HfTi2GeO8 in Pmmm
functional: CAM-B3LYP
computed energy band gap: 6.07 eV